DFT results

Mg interstitial in a-GeO₂, Fermi level in the centre of the gap
functional: r2SCAN+rVV10 on r2SCAN geometries
remark: not checked against measurements; a learned potential made the glass
energetically favored charge state: 2 e

GaN in #186, O_N at an a-type edge threading dislocation, Burgers vector 1/3⟨11-20⟩, line along [0001], glide plane (1-100), core structure: 5/7 ring, one defect per 10.4 Å of line
functional: HSE06 on r2SCAN geometries
remark: not checked against measurements
lowest-formation-energy charge state in the dislocation core, EF − EV = 51% of Eg: 0.00 e
equilibrium charge state q in the bulk for EF = E_VBM + 51% of Eg: 1 e
Fermi level above the bulk VBM at which the defect at the core changes between charge states 0 and -1: 2.18 eV